* Ca4 Cl5 F3 (P-43m): PBEsol (remark: doubtful: the cell and its end members may not have kept one structure) formation energy referenced to the Fm-3m phases of CaF2 and CaCl2 177.7 meV/atom